First-principles data

Compound	Space group	Case	Method	Remark	Result
Au1 Pt1	#221	-	LAK	-	electronic density of states near the Fermi level (within about 0.2 eV) 0.828 states/eV per atom; mean magnitude of the group velocity on the Fermi surface 4.394 10⁵ m/s
C1 N4 Ta3 V2	#187	-	vdW-DF2	doubtful: it includes the strain energy of another functional's geometry	ΔEf -1.02 eV per atom
Ba1 Cu2	#191	-	DFT (LDA)	-	ΔEf 0.04 eV per atom
Mo1 N2 Nb1	#58	-	OFR2	-	electronic density of states near the Fermi level (within about 0.2 eV) 0.449 states/eV per atom
Ba1 Mg1 Se2	#63	-	DFT (r2SCAN)	without LO-TO splitting	maximum zone-center phonon frequency (no LO-TO splitting) 319 cm⁻¹
Ac2SeSBr2	P-4m2	-	r2SCAN+D3(BJ)	without LO-TO splitting	maximum zone-center phonon frequency (no LO-TO splitting) 218 cm⁻¹
TiRe3S6Te2	P3m1	-	PET-OMat-S (machine-learned potential)	doubtful: it includes the strain energy of another functional's geometry	ΔEf -0.37 eV per atom
Mg4 Ni1 Rh1	#65	biaxially strained by -3% in the (010) plane	DFT (r2SCAN)	-	longest Rh–neighbour distance in the first coordination sphere 2.661 Å; strain perpendicular to the (010) plane 1.922 %